Simulation summary

formula; space group; case; theory; result
gold copper aluminum telluride (Au₂CuAlTe₄); P1; -; r²SCAN; "density of states within about 0.4 eV of the Fermi level 0.513 states/eV per atom; energy relative to the I-42m order 4.406 meV/atom"
B₃Al₄As₆Bi; Imm2; -; PBEsol; density of states within about 0.4 eV of the Fermi level 0.143 states/eV per atom
titanium ruthenium silicide (TiRu₆Si₅); Cmmm; +1% axial strain along [010] at fixed cross-section; r²SCAN; "density of states within about 0.4 eV of the Fermi level 0.169 states/eV per atom; energy relative to the unstrained cell 1.677 meV/atom; uniaxial stress, positive in tension 4.177 GPa"
La₈Sb₃As₂S₃; C2/m; [001] axis strained uniaxially by +0.5%; HSEsol+SOC; density of states within about 0.4 eV of the Fermi level 0.306 states/eV per atom
HfPd₃Te₂Se₆; P1; -; r2SCAN-L; density of states within about 0.4 eV of the Fermi level 0.348 states/eV per atom
Sc-Pd-Pt compound Sc₂PdPt; P4/mmm; -; r²SCAN; density of states within about 0.4 eV of the Fermi level 0.579 states/eV per atom
chromium tantalum niobium boride (CrTa₄NbB₆); P2/m; -; HSE06; density of states within about 0.4 eV of the Fermi level 0.207 states/eV per atom
ScTi2B6; P6/mmm; on the lattice of ScV2B6; HSE06; "density of states within about 0.4 eV of the Fermi level 0.148 states/eV per atom; shear modulus (Hill average) 311.3 GPa; Young's modulus (Hill average) 704.1 GPa; elastic constant C11 776.0 GPa; elastic constant C12 81.25 GPa; elastic constant C13 146.0 GPa"
Rb2NiF5; P4/mmm; spins alternating (110) planes; PBEsol; "density of states within about 0.4 eV of the Fermi level 0.255 states/eV per atom; largest spin moment on one atom 0.204 μB; energy relative to the ferromagnetic start -3.35 meV per Ni atom"
Ta8AlP3; P422; -; LDA; density of states within about 0.4 eV of the Fermi level 0.624 states/eV per atom
Nb2Sn3Pb; Fdd2; -; r²SCAN; density of states within about 0.4 eV of the Fermi level 0.506 states/eV per atom
Mg4Ag2Au4InPb; P2/m; -; HSE06; density of states within about 0.4 eV of the Fermi level 0.244 states/eV per atom
Ni₉GeSb₂; P4/mmm; [001] axis strained uniaxially by -2%; PBEsol; "density of states within about 0.4 eV of the Fermi level 0.688 states/eV per atom; energy relative to the unstrained cell 2.654 meV/atom; uniaxial stress, positive in tension -3.480 GPa"
La-Hf-Sc compound La₆HfSc₂; C2/m; -; HSE06; density of states within about 0.4 eV of the Fermi level 1.024 states/eV per atom
lithium scandium palladium germanide (LiScPdGe); P4̄3m; -; EV93; density of states within about 0.4 eV of the Fermi level 0.462 states/eV per atom
Cu₃AsSe₄; Pmn2₁; -; PBEsol; density of states within about 0.4 eV of the Fermi level 0.385 states/eV per atom